- Si: silicon with 1 B and 3 N added, and 3 Si removed, structure 08c5aa: PBEsol energy relative to the starting structure 1.18 eV